Simulation summary

reaction Rh(CH2CHCH2)(CO)2(g) + 2 Al(CH3)2Cl(g) → RhAl(s) + Al(CH3)Cl2(g) + CH3CHCH2(g) + 3/2 C2H2(g) + 2 CO(g) + 5/2 H2(g)
functional: rev-vdW-DF2
remark: this method missed its lab check, putting depositions too far uphill
electronic reaction energy: 3.45 eV
reaction free energy with each gas at 1 bar (200 °C): 0.03 eV
reaction free energy with each gas at 1 bar (300 °C): -0.57 eV
reaction free energy with each gas at 1 bar (400 °C): -1.16 eV

reaction Co(CH2CHCH2)(CO)3(g) → Co(s) + 1/2 C2H4(g) + C2H2(g) + 3 CO(g) + 1/2 H2(g)
functional: RPBE//rev-vdW-DF2
remark: this method missed its lab check, putting depositions too far uphill
electronic reaction energy: 4.28 eV
reaction free energy with each gas at 1 bar (200 °C): 1.16 eV
reaction free energy with each gas at 1 bar (300 °C): 0.59 eV
reaction free energy with each gas at 1 bar (400 °C): 0.02 eV